Compound & System & Theory & Remark & Result \\
\hline
the reaction CH3* → CH2* + H* on Ni/Si-terminated NiSi(111) & - & RPBE//rev-vdW-DF2 & - & energy barrier for the surface reaction from the adsorbed initial state 1.59 eV \\
transfer of SiCl$_{2}$ from adsorbed cyclo[C(CH$_{2}$CH$_{3}$)(SiCl$_{2}$)CHCHCHCH] to the Si-terminated (111) face of NiSi$_{2}$ to leave an adsorbed EtCp ligand & - & rev-vdW-DF2 & this method missed its lab check & energy barrier for the surface reaction from the adsorbed initial state 1.37 eV \\
dissociation of adsorbed CH$_{3}$C(CH)NCCH into adsorbed CH$_{3}$C(C)NCCH and H on the Co/Si-terminated CoSi(100) surface & - & RPBE//rev-vdW-DF2 & - & energy barrier for the surface reaction from the adsorbed initial state 1.48 eV \\
reaction Al(iPr-amd)(C2H5)* → Al(iPr-amd)* + C2H5* on Al-terminated θ-CuAl2(001) & iPr-amd: N,N'-diisopropylacetamidinate & RPBE//rev-vdW-DF2 & the saddle has no imaginary mode on a rigid slab & energy barrier for the surface reaction from the adsorbed initial state 0.99 eV \\
dissociation of adsorbed Ti(NH$_{3}$)Br into adsorbed Ti(NH$_{2}$)Br and H on the N/Ti-terminated TiN(100) surface & - & rev-vdW-DF2 & this method missed its lab check & energy barrier for the surface reaction from the adsorbed initial state 0.39 eV \\
oxygen atom transfer from the adsorbed CH(O)CHCHCHCH ring to the Rh(111) surface to leave adsorbed Cp & - & RPBE//rev-vdW-DF2 & - & energy barrier for the surface reaction from the adsorbed initial state 0.66 eV \\
CH$_{2}$NH* -> CHNH* + H* on RhSi(011) with the MnP structure, Si-terminated, in the b < a < c setting & - & rev-vdW-DF2 & this method missed its lab check & energy barrier for the surface reaction from the adsorbed initial state 0.70 eV; saddle-point energy with respect to the gaseous reactant -0.80 eV \\
decomposition of surface-bound BH$_{3}$ to surface-bound BH$_{2}$ and H on Mo(110) with 2.9 coadsorbed (CH$_{3}$)$_{3}$CN per nm² & slab cell with a surface area of 1.75 nm² & optB88-vdW//rev-vdW-DF2 & the same calculation in rev-vdW-DF2 missed its lab check on clean surfaces' barriers; the barrier may be too high, as the path starts above the reactants' lowest state & energy barrier for the surface reaction from the adsorbed initial state 0.45 eV; reverse activation energy relative to the separately adsorbed products 0.65 eV \\